## ZnMgO2 [P3m1], at 5 GPa
MACE-MPA-0 (machine-learned potential) results
atomic volume: 11.8 A^3/atom